Simulation summary

hybrid DFT (HSE06) run on cubic gallium phosphide, Nb_Ga, net spin 2 μB at charge 0 and 1 μB at charge -1 (remark: the spin is unsure; such values missed their lab check) finished: emission FWHM at 0 K for hole capture in charge state -1 = 0.12 eV
r2SCAN+rVV10//rev-vdW-DF2 run on the reaction Mo(CH2CHCHCH2)3* + O* → Mo(CH2CHCHCH2)2* + CH2CHCH(CH2)O* on Mo(110) precovered with 9.1 O per nm², 1.75 nm² cell (remark: the same calculation in rev-vdW-DF2 missed its lab check on clean surfaces' barriers; the barrier may be too high, as the path starts above the reactants' lowest state; the layer rearranges into a higher form than its reference, and a lower one may exist; only an estimate, as no saddle converged) finished: energy barrier measured from the isolated adsorbed reactants = 3.78 eV